Calculated properties

A Ga atom (bonded to 4 O; to 5 O without the defect; 3.93 Å from the defect) at an O vacancy holding one H (charge -1; as H on metal; the missing O was bonded to 3 Ga; nearest metals Ga at 2.0 Å, Ga at 2.0 Å, Ga at 2.6 Å, In at 3.2 Å and Ga at 3.3 Å) in amorphous indium gallium oxide with an atomic In:Ga ratio of 1:2 was studied in r2SCAN meta-GGA (remark: such values missed their lab check; a learned potential made the glass; metals trap two of the electrons, and in HSE06 such forms are almost never as stable as charge +1), where its ⁷¹Ga quadrupolar coupling constant C_Q equals -18.6 MHz and its quadrupolar asymmetry equals 0.15.